DFT results

According to r2SCAN+rVV10, the etch step *Ga + *NH2 + HF(g) → *Ga-F + NH3(g) (HF turning NH2 into NH3; once the site has reacted with 1 HF) on OH/H-terminated GaN(10-10) (one OH per surface Ga, one H per surface N) (supercell cross-section 0.99 nm²) (remark: the saddle covers only a later part of the step) has a Ga-F distance at the transition state (a bond that the reaction forms) of 3.41 Å, a N-H distance at the transition state (a bond that the reaction forms) of 1.89 Å, a fluorine–hydrogen separation in the transition state for the bond that breaks of 0.95 Å, a N-Ga distance at the transition state (a bond that the reaction breaks, shorter of two) of 2.00 Å, a N-Ga distance at the transition state (a bond that the reaction breaks, longer of two) of 3.39 Å and a lower limit for the imaginary reaction-coordinate frequency of the activated complex of 317 1/cm. According to r2SCAN+rVV10, the etch step *Ga + *OH + HF(g) → *Ga-F + H2O(g) (HF turning OH into H2O, with its F going to Ga) on amorphous InGaZnO4 with 6.9 OH per nm² (1.16 nm² cell) (remark: one patch of a glass that a learned potential made; the surface is metastable, as it has a lower form) has a Ga-F separation at the saddle point (bond formed in the reaction) of 2.79 Å, an O-H separation at the saddle point (bond formed in the reaction) of 1.01 Å, an interatomic F-H distance in the activated complex (bond cleaved by the reaction) of 1.56 Å, an interatomic O-Ga distance in the activated complex (bond cleaved by the reaction) of 1.90 Å and a lower bound on the barrier's imaginary frequency along the reaction coordinate at the transition state of 80 1/cm.